DFT results

[DFT (PBEsol)] tetragonal NiCuZnAl (space group P4mm, no. 99), (110) surface, 6.1-Å-thick slab (remark: doubtful): near-Fermi-level density of states (DOS, window half-width ≈ 0.2 eV) = 0.378 states/eV per atom
[HSE06 hybrid DFT] hexagonal Y3IrPd2Al3 (space group P-62m, no. 189), (10-10) surface, 6.0-Å-thick slab: near-Fermi-level density of states (DOS, window half-width ≈ 0.2 eV) = 0.426 states/eV per atom